Ruddlesden-Popper-type Ca3Zr2O7, under stress-free conditions / DFT-LDA (remark: not checked against measurements) / energy relative to 2 perovskite CaZrO3 + 1 rock-salt CaO 273.2 meV per formula unit